Calculations on a pair made of a zinc antisite on the gallium site and a zinc antisite on the gallium site (Zn_Ga–Zn_Ga) in indium gallium zinc oxide (space group #10) (Ga and Zn ordered in rows, charge 0, spin 1, about C2h symmetry) with PBEsol on HSE06 geometries (remark: a mean over unlike nuclei or directions; not a gapped ground state in this method) yield an integrated spin density summed over all Ga sites of 0.00 electrons, an integrated spin density summed over all In sites of 0.00 electrons, an integrated spin density summed over all O sites of 1.77 electrons and an integrated spin density summed over all Zn sites of 0.23 electrons.

Calculations on a pair made of a vacancy on the gallium sublattice and oxygen on the nitrogen site (V_Ga–O_N) in gallium mononitride (charge -1, spin 1/2, about C1 symmetry) with HSE06 yield an integrated spin density summed over all Ga sites of -0.01 electrons, an integrated spin density summed over all N sites of 1.01 electrons and an integrated spin density summed over all O sites of 0.00 electrons.